A (101)-oriented surface of B23C18N23 (Cm) was studied in r²SCAN, where its surface energy equals 0.59 J/m2. Within r2SCAN+rVV10, a (010)-oriented surface of ordered InAs0.25P0.75 (Amm2) is found to have a surface energy of 0.80 J/m2. A (0001)-oriented surface of Cs2Sc4S5 (P-3m1) was studied in r2SCAN+rVV10, where its surface energy equals 0.12 J/m2. Within r²SCAN, a (210)-oriented surface of Hf3Re2N (P4132) is found to have a surface energy of 2.50 J/m2. Within r²SCAN, a (01-15)-oriented surface of ordered WTe0.5Se1.5 (R3m) (remark: may be polar) is found to have a surface energy of 0.55 J/m2. Within r²SCAN, the (001) surface of Zr4BN2 (Cmcm) is found to have a surface energy of 2.07 J/m2. Within r²SCAN, the (301) surface of TiTaVCo3Ge2Bi (Cm) (no spin) (remark: may be polar) is found to have a surface energy of 2.03 J/m2. Within r²SCAN, a (130)-oriented surface of Y3Cu2Al9 (Immm) is found to have a surface energy of 1.27 J/m2. Within r2SCAN+U, a (101)-oriented surface of Sr5Cu2O8 (I4/mmm) is found to have a surface energy of 0.90 J/m2. Within r2SCAN+rVV10, a (001)-oriented surface of Cs3SbO (P-4m2) (remark: may be polar) is found to have a surface energy of 0.29 J/m2. A (110)-oriented surface of minium (red lead) was studied in r²SCAN, where its surface energy equals 0.28 J/m2. A (110)-oriented surface of copper aluminum disulfide (Pna21) was studied in r2SCAN+rVV10, where its surface energy equals 0.76 J/m2. A (103)-oriented surface of Ac3BeN3 (P4/mmm) was studied in r²SCAN (remark: perhaps lowered by a distortion), where its surface energy equals 0.83 J/m2. Within r²SCAN, a (110)-oriented surface of MgMnO4 (P-1) is found to have a surface energy of 0.35 J/m2. Within r²SCAN, the (10-2) surface of KBa3MgTa3N8 (P21/c) is found to have a surface energy of 1.14 J/m2. Within r2SCAN+U, the (201) surface of Cu3Mn2Ta2O12 (Pn-3) is found to have a surface energy of 1.57 J/m2. Within r²SCAN, a (001)-oriented surface of Y2OsPtAl2 (Pmc21) is found to have a surface energy of 1.50 J/m2. Within r²SCAN, a (010)-oriented surface of SrLaNiCu2 (Cmcm) (spin-restricted) is found to have a surface energy of 0.70 J/m2. A (110)-oriented surface of BeSiP2 (Pna21) was studied in r2SCAN+rVV10 (remark: may be polar), where its surface energy equals 1.29 J/m2. The (02-21) surface of La5Nd3O12 (P3m1) was studied in r²SCAN, where its surface energy equals 0.83 J/m2. A (331)-oriented surface of vacancy-ordered double perovskite cesium platinum iodide was studied in r²SCAN, where its surface energy equals 0.10 J/m2. Within r2SCAN+rVV10, a (105)-oriented surface of HgBeTe2 (I-42d) (remark: may be polar) is found to have a surface energy of 0.46 J/m2. A (11-20)-oriented surface of NaTiO(OH)3 (R-3) was studied in r²SCAN, where its surface energy equals 0.35 J/m2. Within r²SCAN, a (111)-oriented surface of ZrHg2 (P4/mmm) is found to have a surface energy of 0.75 J/m2.